Computed values

* reaction InF3(g) + SiH4(g) → In(SiH3)F2(g) + HF(g): transition-state theory with Eckart tunneling on ωB97M-V//ωB97X-D3(BJ) (remark: not checked against measurements) log₁₀ reaction probability per collision (100 °C, high-pressure limit) -15.1, log₁₀ reaction probability per collision (200 °C, high-pressure limit) -12.6, log₁₀ reaction probability per collision (300 °C, high-pressure limit) -10.9, log₁₀ reaction probability per collision (400 °C, high-pressure limit) -9.7
* the gas-phase protolysis RhCl(CO)2 + HI → RhI(CO)2 + HCl: PBE0-D3(BJ)//ωB97X-D3(BJ) (remark: the same calculation in ωB97M-V missed its lab check on transition metals' reaction enthalpies) enthalpy change from reactants to products at 298 K -32.5 kJ mol⁻¹
* Mo(110)–amorphous Al2O3–Mo(110) junction with O added at an areal density of 6.2 nm⁻², Mo atom (bonded to 1 H at 1.89 Å, 1 O at 2.14 Å and 6 Mo at 2.61 to 3.21 Å; bonded to the added H; in the electrode's outer plane) at interstitial H (1.1 Å outside the electrode's outer plane) in a stack: LAK ΔSCF on r2SCAN geometries (remark: atoms' shifts narrowly missed their lab check; one small model of the interface; the stack has a lower, rebuilt form) Mo 3d chemical shift relative to the same atom in the absence of the defect 0.11 eV
* amorphous In-Ga oxide (In:Ga = 1:1), O atom (bonded to 1 In and 2 Ga at 1.83 to 2.16 Å), defect-free, quenched sample 4: r2SCAN meta-GGA (remark: such values missed their lab check; a learned potential made the glass) ¹⁷O quadrupole coupling C_Q (eQV_zz/h) 5.84 MHz, asymmetry ηQ of the quadrupole coupling tensor 0.31
* amorphous HfO2 surface bearing 6.7 OH groups per nm², reaction [C5H7O2]* + HfCp2Cl2 → Cl* + [C5H7O2]Hf(C5H5)2Cl* (HfCp2Cl2 = dichlorobis(cyclopentadienyl)hafnium) at a full inhibitor layer of acetylacetone (enol) (bound by Hacac + OH* → C5H7O2* + H2O; 3.3 per nm²), 1.19 nm² cell, gas at 10 Pa: transition-state theory on ωB97M-V//r2SCAN+rVV10 (remark: not checked against measurements; from a constrained structure, not a true saddle; one patch of a glass that a learned potential made; with estimated vibrations) Arrhenius activation energy of the reaction from the adsorbed state at 250 °C 2.05 eV, log10 of the rate constant from the adsorbed state in s⁻¹ at 250 °C -6.3, log10(k_rev/s⁻¹) at 250 °C -0.4, log10 of the site-normalised forward rate (s⁻¹) at 250 °C, reverse step neglected -13.1
* gaseous MoFCl5, name: pentachlorofluoromolybdenum: ωB97M-V//ωB97X-D3(BJ) (remark: not checked against measurements) vertical ionization energy 11.27 eV, adiabatic IE 10.09 eV
* gaseous Zr(MeCp)2(OMe), name: methoxobis(methylcyclopentadienyl)zirconium: ωB97M-V without VV10//ωB97X-D3(BJ) magnitude of the dipole moment 0.76 D
* WCl* on Si-terminated t-WSi2(112): rev-vdW-DF2 minimum adsorbate–surface W–Si distance 2.49 Å, minimum W(ads)-W(surf) bond distance 3.23 Å, W–Cl bond length in the adsorbate 2.27 Å